Simulation summary

According to LAK, a neutral Sr monovacancy (V_Sr) in MgCu2-type SrAl2 in Fd-3m (48-atom supercell) (remark: doubtful: the average over energy may be far from the value at the Fermi level itself, and can even change the other way) has a density of states N(E) averaged over approximately E_F ± 0.4 eV of 0.497 states/eV per atom.
According to r²SCAN, the neutral O interstitial (O_i) in W3GeSi5 in Fmm2 (27-atom supercell) has a density of states N(E) averaged over approximately E_F ± 0.4 eV of 0.166 states/eV per atom.
According to r2SCAN+rVV10+SOC, VMo3Te2S6 in Pm has a density of states N(E) averaged over approximately E_F ± 0.4 eV of 0.343 states/eV per atom.
At the GGA-PBEsol level, Bi substituting for Te (next to 3 Cd and 3 Mg) in CdMg4SeTe4 in R-3m (1 in 12) shows a density of states N(E) averaged over approximately E_F ± 0.4 eV of 0.181 states/eV per atom.
According to r2SCAN+rVV10, substitutional Br on the Te site (Br_Te) (site 4 of 5) in Ge2BiGaTe5 in P3m1 (5% Br doping) has a density of states N(E) averaged over approximately E_F ± 0.4 eV of 0.321 states/eV per atom.
At the DFT-LDA level, a neutral Au monovacancy (V_Au) in L12 Pd3Au (32-atom supercell) (remark: doubtful) shows a density of states N(E) averaged over approximately E_F ± 0.4 eV of 1.186 states/eV per atom.
At the GGA-PBEsol level, V substituting for Nb in TiNbAl6 in Cmmm (1 in 4) shows a density of states N(E) averaged over approximately E_F ± 0.4 eV of 0.340 states/eV per atom.
At the GGA-PBEsol level, a neutral Pd vacancy in PdAu in R-3m (32-atom cell) (remark: doubtful) shows a density of states N(E) averaged over approximately E_F ± 0.4 eV of 0.671 states/eV per atom.
According to RPBE, substitutional Li on the Cu site (Li_Cu) in CuZnAl4 in I422 (on 1 of 4 sublattice sites) has a density of states N(E) averaged over approximately E_F ± 0.4 eV of 0.276 states/eV per atom.
At the GGA-PBE level, Ba2ZrNbO6 in P4/mmm shows a density of states N(E) averaged over approximately E_F ± 0.4 eV of 0.239 states/eV per atom.
According to GGA-PBE, Ba2Sr2HfNbTi2O12 in P-4m2 (remark: doubtful) has a density of states N(E) averaged over approximately E_F ± 0.4 eV of 0.166 states/eV per atom.
According to GGA-PBEsol, Al substituting for Ga in Ag3Ga in Pm-3m (1 in 8) (remark: doubtful) has a density of states N(E) averaged over approximately E_F ± 0.4 eV of 0.343 states/eV per atom.
At the revPBE level, Hf2Sn2S3TeSe4 in Pm shows a density of states N(E) averaged over approximately E_F ± 0.4 eV of 0.186 states/eV per atom.
According to LAK, Ti7Nb3Si6 in P-62m has a density of states N(E) averaged over approximately E_F ± 0.4 eV of 0.772 states/eV per atom.
At the GGA-PBEsol level, a neutral Ti vacancy (next to 2 C and 4 N) in Ti2CN in P4/mmm (32-atom cell) shows a density of states N(E) averaged over approximately E_F ± 0.4 eV of 0.247 states/eV per atom.
According to r²SCAN, PtPd2Ni3Si3 in Amm2 has a density of states N(E) averaged over approximately E_F ± 0.4 eV of 0.230 states/eV per atom.